Crystal; Case; Functional; Remark; Mean ICOHP of the intact N–Ga back bonds before modification, for surface N bonded to 1 H of the added atoms [eV]; ICOHP_avg,after of retained N–Ga back bonds for surface N coordinated by 1 added H [eV]
GaN(10-10) terminated by one OH per top Ga and one H per top N, loaded with 6.1 HCl/nm²; 0.99 nm² cell; r2SCAN+rVV10; "a rebuilt layer, which a real surface needn't reach; from a provisional projection"; -5.71; -5.58